First-principles data

Task: estimate the r2SCAN result for Ti₂GeC MAX phase.
Answer: total solar absorptance of a smooth, flat surface 47 %, plasmonic FOM (−Re ε/Im ε) at 450 nm 0.00, power reflection coefficient at 450 nm 47 % and difference in %R between polarizations (λ = 450 nm) 11 points

Q: What does r2SCAN give for Na8Pd3As (R3m)?
A: The total solar absorptance of a smooth, flat surface is 37 %, the plasmonic FOM (−Re ε/Im ε) at 633 nm is 0.66, the power reflection coefficient at 633 nm is 57 %, the visible light transmittance of a film 10 nm thick is 50 %, the difference in %R between polarizations (λ = 633 nm) is 7 points and the E_p,mid/E_p,max of the three principal plasma energies is 1.

Q: What does r2SCAN give for Rh₂In₉ (P2₁/c)?
A: The total solar absorptance of a smooth, flat surface is 33 %, the plasmonic FOM (−Re ε/Im ε) at 633 nm is 0.20, the power reflection coefficient at 633 nm is 66 %, the visible light transmittance of a film 10 nm thick is 13 %, the difference in %R between polarizations (λ = 633 nm) is 4 points and the E_p,mid/E_p,max of the three principal plasma energies is 0.93.

Task: estimate the r2SCAN result for CuThCl (P-3m1).
Answer: total solar absorptance of a smooth, flat surface 61 % and E_p,mid/E_p,max of the three principal plasma energies 1

Q: What does r2SCAN give for NaRh₂P₂ (I4/mmm)?
A: The total solar absorptance of a smooth, flat surface is 53 %, the plasmonic FOM (−Re ε/Im ε) at 633 nm is 0.00 and the power reflection coefficient at 633 nm is 38 %.

Q: What does r2SCAN give for Sc2Al (P63/mmc)?
A: The total solar absorptance of a smooth, flat surface is 47 %, the plasmonic FOM (−Re ε/Im ε) at 633 nm is 0.14 and the power reflection coefficient at 633 nm is 50 %.

Task: estimate the r2SCAN result for Ba₃SrIr₂ (P-3m1).
Answer: total solar absorptance of a smooth, flat surface 63 % and visible light transmittance of a film 200 nm thick 0.0 %

Q: What does r2SCAN give for HfPdSb (Pnma)?
A: The total solar absorptance of a smooth, flat surface is 50 %, the plasmonic FOM (−Re ε/Im ε) at 633 nm is 0.00, the power reflection coefficient at 633 nm is 48 % and the visible light transmittance of a film 10 nm thick is 27 %.

Q: What does r²SCAN+rVV10 give for LiHg₂In (P4/mmm)?
A: The total solar absorptance of a smooth, flat surface is 15 %, the plasmonic FOM (−Re ε/Im ε) at 532 nm is 2.05, the power reflection coefficient at 532 nm is 84 %, the visible light transmittance of a film 10 nm thick is 18 %, the difference in %R between polarizations (λ = 532 nm) is 7 points and the E_p,mid/E_p,max of the three principal plasma energies is 0.91.

Task: estimate the r2SCAN result for Y₄PtZn₃ (Im-3m).
Answer: total solar absorptance of a smooth, flat surface 45 %, plasmonic FOM (−Re ε/Im ε) at 633 nm 0.09, power reflection coefficient at 633 nm 50 % and visible light transmittance of a film 10 nm thick 34 %

Q: What does r2SCAN give for BaBi₂Sb (P4/mmm)?
A: The total solar absorptance of a smooth, flat surface is 24 %, the plasmonic FOM (−Re ε/Im ε) at 633 nm is 1.32, the power reflection coefficient at 633 nm is 77 % and the visible light transmittance of a film 10 nm thick is 30 %.

Task: estimate the r2SCAN result for YNiSi (Pnma).
Answer: total solar absorptance of a smooth, flat surface 51 %, plasmonic FOM (−Re ε/Im ε) at 633 nm 0.00, power reflection coefficient at 633 nm 47 %, difference in %R between polarizations (λ = 633 nm) 10 points and E_p,mid/E_p,max of the three principal plasma energies 0.69

Q: What does r2SCAN give for PtBiSb (P2₁3)?
A: The total solar absorptance of a smooth, flat surface is 40 %, the plasmonic FOM (−Re ε/Im ε) at 633 nm is 0.00, the power reflection coefficient at 633 nm is 61 %, the visible light transmittance of a film 10 nm thick is 12 % and the difference in %R between polarizations (λ = 633 nm) is 0 points.

Task: estimate the r2SCAN result for MgCu4In (F-43m).
Answer: total solar absorptance of a smooth, flat surface 30 %, plasmonic FOM (−Re ε/Im ε) at 633 nm 0.05, power reflection coefficient at 633 nm 61 %, visible light transmittance of a film 10 nm thick 18 %, difference in %R between polarizations (λ = 633 nm) 0 points and mean imaginary relative permittivity ε″ due to interband transitions in the 800–2500 nm range 22.5

Q: What does r²SCAN+rVV10 give for SrIr₂Si₂ (I4/mmm)?
A: The total solar absorptance of a smooth, flat surface is 51 %, the E_p,mid/E_p,max of the three principal plasma energies is 0.75 and the mean absorption cross section per unit volume of a small sphere in water at wavelengths from 400 to 700 nm is 17.8 μm² per μm³.

Q: What does r2SCAN give for LuPdAl (P-62m)?
A: The total solar absorptance of a smooth, flat surface is 38 %, the plasmonic FOM (−Re ε/Im ε) at 532 nm is 0.05, the power reflection coefficient at 532 nm is 47 % and the visible light transmittance of a film 10 nm thick is 34 %.

Task: estimate the r²SCAN+rVV10 result for YIn₂Te (P4/mmm).
Answer: total solar absorptance of a smooth, flat surface 30 %, plasmonic FOM (−Re ε/Im ε) at 633 nm 0.32, power reflection coefficient at 633 nm 71 %, visible light transmittance of a film 10 nm thick 22 % and difference in %R between polarizations (λ = 633 nm) 10 points

Q: What does r²SCAN+rVV10 give for Lu₂NiSn₆ (Cmmm)?
A: The total solar absorptance of a smooth, flat surface is 35 %, the plasmonic FOM (−Re ε/Im ε) at 633 nm is 0.18, the power reflection coefficient at 633 nm is 62 %, the visible light transmittance of a film 10 nm thick is 17 %, the difference in %R between polarizations (λ = 633 nm) is 6 points and the mean imaginary relative permittivity ε″ due to interband transitions in the 800–2500 nm range is 46.5.

Task: estimate the r2SCAN result for SrIn₃ (P6₃/mmc).
Answer: total solar absorptance of a smooth, flat surface 29 %, plasmonic FOM (−Re ε/Im ε) at 555 nm 1.00, power reflection coefficient at 555 nm 72 %, visible light transmittance of a film 10 nm thick 25 %, difference in %R between polarizations (λ = 555 nm) 13 points and E_p,mid/E_p,max of the three principal plasma energies 0.74

Task: estimate the r2SCAN result for RuIrP (F-43m).
Answer: total solar absorptance of a smooth, flat surface 28 %, plasmonic FOM (−Re ε/Im ε) at 633 nm 1.34, power reflection coefficient at 633 nm 68 %, visible light transmittance of a film 10 nm thick 47 % and difference in %R between polarizations (λ = 633 nm) 0 points

Task: estimate the r2SCAN result for CaLuNi₂As₂ (P6₃/mmc).
Answer: total solar absorptance of a smooth, flat surface 53 %, plasmonic FOM (−Re ε/Im ε) at 633 nm 0.00, power reflection coefficient at 633 nm 40 %, visible light transmittance of a film 10 nm thick 37 %, difference in %R between polarizations (λ = 633 nm) 2 points and mean imaginary relative permittivity ε″ due to interband transitions in the 800–2500 nm range 21.6

Q: What does r2SCAN give for MgPt (P2₁3)?
A: The total solar absorptance of a smooth, flat surface is 31 %, the plasmonic FOM (−Re ε/Im ε) at 633 nm is 0.69, the power reflection coefficient at 633 nm is 65 %, the visible light transmittance of a film 10 nm thick is 29 %, the difference in %R between polarizations (λ = 633 nm) is 0 points and the E_p,mid/E_p,max of the three principal plasma energies is 1.

Q: What does r2SCAN give for PbNbS2 (P63/mmc)?
A: The total solar absorptance of a smooth, flat surface is 52 %, the plasmonic FOM (−Re ε/Im ε) at 633 nm is 0.00, the power reflection coefficient at 633 nm is 37 % and the visible light transmittance of a film 10 nm thick is 39 %.

Task: estimate the r2SCAN result for CuAsTe (P2₁/m).
Answer: total solar absorptance of a smooth, flat surface 56 %, plasmonic FOM (−Re ε/Im ε) at 633 nm 0.00, power reflection coefficient at 633 nm 30 % and visible light transmittance of a film 10 nm thick 53 %